First-principles data

Crystal, Case, Method, Density of electronic states g(E) within roughly 0.2 eV on either side of the Fermi level [states/eV per atom]
Cu3Au-type CdPt₃ (111) surface, 11.5 Å thick film, DFT (LDA), 1.014